DFT results

| Formula | Space group | System | Method | Remark | Result |
|---|---|---|---|---|---|
| AlB3N4 | P-43m | V_N (q = 0) center, 64-atom cell | r2SCAN | - | net spin moment of the cell 0.999 μB; largest spin moment on one atom 0.141 μB |
| HfZrCSb | P-3m1 | (11-20) surface plane, 8.5 Å film | PBEsol | - | work function 4.0 eV |
| CaAg2GeS4 | I222 | - | r2SCAN-L | - | theoretical band gap 0.6 eV |
| Li5CuO4 | C2/m | Cd_Cu center, 1 in 7 | r2SCAN | - | theoretical widest gap near the Fermi level 0.654 eV; theoretical gap between filled and empty levels 0.654 eV |
| KBiS2 | P-3m1 | - | r2SCAN | - | formation energy -0.9 eV per atom |
| Ca3PdIn3Sn2 | P-62m | (10-10) surface plane, 13.1 Å film | r2SCAN+D3(BJ)-ATM | - | surface energy 0.9 J/m² |
| LaHfAu2Ga2 | P-6m2 | (11-20) surface plane, 6.7 Å film | PBEsol | - | theoretical band gap 0.0 eV |
| Zr2AuB2 | Cmmm | Hf substituting for Zr, 1 in 12 | r2SCAN | - | density of states within about 0.4 eV of the Fermi level 0.445 states/eV per atom |
| ZrAgAl | P63/mmc | Hg_Al center, 1 in 12 | MACE-MPA-0 (machine-learned potential) | - | substitution energy 0.7 eV |
| SrCu3 | R-3m | (11-20) surface, 4.2 Å film | HSE06 | - | theoretical band gap 0.0 eV |
| Zr6CoSi2 | P31m | - | HISS | - | density of states within about 0.4 eV of the Fermi level 0.781 states/eV per atom |
| alpha-MgAgSb | - | - | HSE06 | - | formation energy -0.3 eV per atom |
| MgZn3O4 | P21/m | (010) surface, 7.5 Å film | PBEsol | - | surface energy 1.8 J/m² |
| RbNbI2Cl4 | P-1 | - | PET-OMAD-S (machine-learned potential) | - | shear modulus (Hill average) 3.36 GPa; Young's modulus (Hill average) 8.71 GPa; highest zone-centre vibration of the computed cell 329.8 cm⁻¹; Poisson's ratio (Hill average) 0.297; longitudinal speed of sound in a polycrystal 1.802 km/s; transverse speed of sound in a polycrystal 0.968 km/s |
| Ni2Ge3O8 | C2/m | - | r2SCAN+rVV10 | - | largest spin moment on one atom 1.680 μB |
| Nb6MnRh | Pm-3 | Ir_Rh center, 1 in 4 | MS-B86bl | doubtful: it includes the strain energy of another functional's geometry | substitution energy -0.6 eV |